Si(111), with one H on each top Si atom, after adsorbing 2.6 HCl per nm², removal of one surface atom as SiCl2(g), 1.15 nm² cell | r²SCAN+rVV10 (remark: not checked against measurements; a rebuilt layer, which a real surface needn't reach; an upper bound) | removal energy (at the easiest site found, with any ligands taken from the surface): 2.05 eV